First-principles data

| formula | space group | system | theory | remark | result |
|---|---|---|---|---|---|
| MnCoAl2 | P4/mmm, no. 123 | - | DFT-PBE | - | density of states within about 0.2 eV of the Fermi level 0.436 states/eV per atom; mean Fermi velocity 4.070 10⁵ m/s; spin polarisation near the Fermi level -6.14 %; largest spin moment on one atom 2.273 μB |
| Pd2Ge | P63/mmc | - | DFT-PBE | - | density of states within about 0.2 eV of the Fermi level 0.559 states/eV per atom |
| ReIrCu2N6 | R-3, no. 148 | at p = 16 GPa | DFT (LDA) | - | density of states within about 0.2 eV of the Fermi level 0.552 states/eV per atom |
| Ba2FeNbO6 | P4/mmm, no. 123 | under biaxial strain of -1.5% in the (001) plane | LDA+U | not the ground state | density of states within about 0.2 eV of the Fermi level 0.054 states/eV per atom; spin polarisation near the Fermi level 18.64 %; largest spin moment on one atom 4.217 μB |
| Ir2Sb | Fm-3m, no. 225 | - | WC | - | density of states within about 0.2 eV of the Fermi level 0.326 states/eV per atom; mean Fermi velocity 9.917 10⁵ m/s |
| CoCuAl5 | Cm, no. 8 | uniaxial [010] strain of +1.2% | DFT-PBEsol | - | density of states within about 0.2 eV of the Fermi level 0.379 states/eV per atom; energy relative to the unstrained cell 1.204 meV/atom; uniaxial stress, positive in tension 2.189 GPa |
| Fe2CoNi | P2/m | - | DFT-PBEsol | - | density of states within about 0.2 eV of the Fermi level 0.986 states/eV per atom; mean Fermi velocity 2.659 10⁵ m/s; spin polarisation near the Fermi level -61.51 %; largest spin moment on one atom 2.521 μB |
| CuSbSe2 | R-3m, no. 166 | - | DFT-PBEsol | - | density of states within about 0.2 eV of the Fermi level 0.241 states/eV per atom; mean Fermi velocity 6.402 10⁵ m/s |
| Si2C3 | Imma | at 6 GPa | DFT-PBEsol | doubtful: the k-mesh, or the interpolation on it, may be too coarse | density of states within about 0.2 eV of the Fermi level 0.236 states/eV per atom |
| Nb5CN4 | R-3m | at 20 GPa | r²SCAN+D3(BJ) | - | density of states within about 0.2 eV of the Fermi level 0.383 states/eV per atom |
| Mn2SeTe | P-6m2 | - | DFT-PBEsol | doubtful | density of states within about 0.2 eV of the Fermi level 0.206 states/eV per atom |
| Sr2ZrRuO6 | I4/m, no. 87 | uniaxial [001] strain of +1.6% | DFT-PBEsol | - | density of states within about 0.2 eV of the Fermi level 0.263 states/eV per atom; spin polarisation near the Fermi level -95.24 %; largest spin moment on one atom 1.060 μB; energy relative to the unstrained cell 3.089 meV/atom; uniaxial stress, positive in tension 4.662 GPa |
| SbNbS4 | P-6m2, no. 187 | - | DFT (LDA) | - | density of states within about 0.2 eV of the Fermi level 0.681 states/eV per atom |
| HfNbN2 | P-6m2, no. 187 | uniaxial [11-20] strain of +2% | DFT-PBEsol | - | density of states within about 0.2 eV of the Fermi level 0.359 states/eV per atom; mean Fermi velocity 4.616 10⁵ m/s; energy relative to the unstrained cell 6.035 meV/atom; uniaxial stress, positive in tension 8.878 GPa |
| ordered W0.5Mo0.5 | Cmme, no. 67 | under biaxial strain of +0.8% in the (001) plane | DFT-PBEsol | - | density of states within about 0.2 eV of the Fermi level 0.551 states/eV per atom; energy relative to the unstrained cell 3.018 meV/atom; mean in-plane stress, positive in tension 3.787 GPa |
| PdMg | R-3m, no. 166 | - | WC | - | density of states within about 0.2 eV of the Fermi level 0.372 states/eV per atom; energy relative to the CsCl type structure 214.9 meV/atom |
| IrPd3Si4 | Pm | - | DFT-PBEsol | - | density of states within about 0.2 eV of the Fermi level 0.222 states/eV per atom |
| WP2 | C2/m | - | DFT-PBE | - | density of states within about 0.2 eV of the Fermi level 0.279 states/eV per atom |
| HfTaAlC | P-3m1 | +2.4% uniaxial strain along [0001] | DFT (LDA) | - | density of states within about 0.2 eV of the Fermi level 0.342 states/eV per atom |
| TiTaNbN3 | Imm2, no. 44 | - | SCAN | - | density of states within about 0.2 eV of the Fermi level 0.408 states/eV per atom |
| Fe2Pt3 | R-3m, no. 166 | -1.5% equibiaxial strain in (0001), other strain components zero | DFT (LDA) | - | density of states within about 0.2 eV of the Fermi level 1.231 states/eV per atom; spin polarisation near the Fermi level 0.50 %; largest spin moment on one atom 2.140 μB; energy relative to the unstrained cell 11.17 meV/atom; mean in-plane stress, positive in tension -9.239 GPa |
| RuB4 | Pnnm, no. 58 | - | revTPSS | - | density of states within about 0.2 eV of the Fermi level 0.238 states/eV per atom |
| CsHgCl3 | Pm-3m, no. 221 | lattice parameters set to CsPbCl3 values | DFT-PBE | doubtful | density of states within about 0.2 eV of the Fermi level 0.097 states/eV per atom |
| alpha-Sn | Fd-3m | - | DFT-r2SCAN | - | density of states within about 0.2 eV of the Fermi level 0.031 states/eV per atom |
| InTe | Fm-3m | -3.6% biaxial strain in the (001) plane | DFT-r2SCAN | - | density of states within about 0.2 eV of the Fermi level 0.324 states/eV per atom; energy relative to the unstrained cell 21.36 meV/atom; mean in-plane stress, positive in tension -3.859 GPa |
| PdNi3Si4 | Pm, no. 6 | under biaxial strain of +2.25% in the (100) plane | DFT-PBE | - | density of states within about 0.2 eV of the Fermi level 0.324 states/eV per atom; energy relative to the unstrained cell 10.69 meV/atom; mean in-plane stress, positive in tension 5.574 GPa |
| TiTaMo2 | Imm2, no. 44 | under biaxial strain of +1% in the (100) plane | DFT-PBEsol | - | density of states within about 0.2 eV of the Fermi level 0.838 states/eV per atom; mean Fermi velocity 4.389 10⁵ m/s; energy relative to the unstrained cell 3.193 meV/atom; mean in-plane stress, positive in tension 3.477 GPa |
| CuIn2 | R3m, no. 160 | - | vdW-DF-cx | - | density of states within about 0.2 eV of the Fermi level 0.408 states/eV per atom; mean Fermi velocity 10.41 10⁵ m/s |
| Ir2Cu3Al3 | P-6m2, no. 187 | - | DFT-r2SCAN | - | density of states within about 0.2 eV of the Fermi level 0.390 states/eV per atom |
| VTiCN | P4/mmm | - | DFT-PBEsol | - | density of states within about 0.2 eV of the Fermi level 0.531 states/eV per atom; mean Fermi velocity 4.939 10⁵ m/s; shear modulus (Hill average) 208.4 GPa; Young's modulus (Hill average) 509.1 GPa; elastic constant C11 537.4 GPa; elastic constant C12 216.9 GPa |
| Au4SnBi | R3, no. 146 | at p = 8 GPa | DFT-PBEsol | - | density of states within about 0.2 eV of the Fermi level 0.328 states/eV per atom |
| Ru3Co | Pmm2, no. 25 | lattice parameters set to Ru3Rh values | revTPSS | - | density of states within about 0.2 eV of the Fermi level 1.082 states/eV per atom; mean Fermi velocity 3.679 10⁵ m/s; spin polarisation near the Fermi level -1.57 %; largest spin moment on one atom 0.983 μB |